First-principles data

Calculations on Tl<sub>3</sub>Cu<sub>8</sub>S<sub>8</sub> (thallium copper sulfide) [#44] (spin-paired calculation) with DFT-r2SCAN yield a formation energy of -0.3 eV/atom.

With DFT-r2SCAN, we obtain for Rb<sub>2</sub>LiVO<sub>4</sub> (rubidium lithium vanadium oxide) [#36] a formation energy of -2.4 eV/atom.

With DFT-PBE, we obtain for LaLu<sub>2</sub>BiO<sub>6</sub> (lanthanum lutetium bismuth oxide) [#26] (spin-paired calculation) a formation energy of -2.9 eV/atom.

Calculations on ScRe4Al8 [I4/mmm] with DFT-r2SCAN yield a formation energy of -0.4 eV/atom.

With r2SCAN+U, we obtain for Cs<sub>3</sub>CrF<sub>5</sub> (cesium chromium fluoride) [#127] a formation energy of -2.9 eV/atom.

Calculations on Na<sub>2</sub>LiFe<sub>2</sub>O<sub>5</sub> (sodium lithium iron oxide) [#1] with DFT-r2SCAN yield a formation energy of -1.7 eV/atom.

Calculations on Cs2ReSe4 [Pnma] with r2SCAN+rVV10 yield a formation energy of -0.8 eV/atom.

Calculations on LiFe<sub>2</sub>TaO<sub>6</sub> (lithium iron tantalum oxide) [#43] with r2SCAN+U yield a formation energy of -2.3 eV/atom.

With DFT-r2SCAN, we obtain for Sm<sub>2</sub>AcV<sub>3</sub>O<sub>12</sub> (samarium actinium vanadium oxide) [#141] a formation energy of -3.3 eV/atom.

Calculations on CaMnTc2O6 [R3] with DFT-HSE06 yield a formation energy of -2.0 eV/atom.

Calculations on HfRuTe (hafnium ruthenium telluride) [#216] with DFT-PBE yield a formation energy of -0.6 eV/atom.

Calculations on indium nitride with DFT-r2SCAN yield a formation energy of -0.1 eV/atom. Experiment gives it a formation enthalpy of -4.2 kcal/mol, or -0.0911 eV/atom (298 K).

With DFT-PBE, we obtain for gadolinium aluminate perovskite [#62] a formation energy of -3.2 eV/atom. In experiments on GdAlO3 (Pnma), the formation enthalpy is -1785 kJ/mol (perovskite, 298 K).

Calculations on Ti<sub>4</sub>WSi<sub>3</sub> (titanium tungsten silicide) [#162] (spin-paired calculation) with DFT-PBE yield a formation energy of -0.7 eV/atom.

Calculations on Rb<sub>5</sub>LiC<sub>36</sub>F<sub>6</sub> [#6] with r2SCAN+rVV10 yield a formation energy of -0.7 eV/atom.

With DFT-r2SCAN, we obtain for the Sr-Ca compound SrCa [#227] a formation energy of 0.0 eV/atom.

With r2SCAN+D4, we obtain for Hg<sub>7</sub>Al<sub>2</sub>Br<sub>8</sub> (mercury aluminum bromide) [#2] a formation energy of -0.7 eV/atom.

With r2SCAN+U, we obtain for Ce<sub>3</sub>U<sub>2</sub>O<sub>10</sub> (cerium uranium oxide) [#166] a formation energy of -3.7 eV/atom.

Calculations on ThIrBr (thorium iridium bromide) [#129] with r2SCAN+rVV10 yield a formation energy of -1.3 eV/atom.

Calculations on Bi<sub>2</sub>TiO<sub>4</sub>Cl<sub>2</sub> [#139] with HSE06+D3 yield a formation energy of -1.7 eV/atom.

With DFT-r2SCAN, we obtain for the La-Pt-Al compound LaPtAl [#11] a formation energy of -1.1 eV/atom.

With r2SCAN+rVV10, we obtain for Y4Bi2Te3 [R-3m] a formation energy of -1.3 eV/atom.

With B3LYP, we obtain for Ac<sub>2</sub>NiMnO<sub>6</sub> (actinium nickel manganese oxide) [#148] a formation energy of -2.8 eV/atom.

With r2SCAN+rVV10, we obtain for BaSi3P2Se4 [C2] a formation energy of -0.8 eV/atom.

Calculations on rubidium pentafluoroaluminate [#123] with DFT-HSE06 yield a formation energy of -3.4 eV/atom.

Calculations on Mn2CrO6 [Cm] with r2SCAN+U yield a formation energy of -1.9 eV/atom.

With DFT-PBE, we obtain for ZrMoP [P-62m] a formation energy of -1.0 eV/atom.

Calculations on tungsten disulfide [#157] with DFT-PBE yield a formation energy of -0.7 eV/atom. Experimentally, WS2 (P63/mmc) has a formation enthalpy of -0.896 eV/atom (298 K).

With DFT-r2SCAN, we obtain for MnRhIr [P4mm] a formation energy of -0.3 eV/atom.

With r2SCAN+rVV10, we obtain for BaLa<sub>4</sub>NiSe<sub>4</sub> (barium lanthanum nickel selenide) [#166] a formation energy of -1.8 eV/atom.

With DFT-r2SCAN, we obtain for KMn2AsS [Pnma] a formation energy of -0.9 eV/atom.

With DFT-PBE, we obtain for chromium(III) fluoride [#221] a formation energy of -2.6 eV/atom. Measurements on CrF3 (R-3c) find a formation enthalpy of -1113.9 kJ/mol (298 K).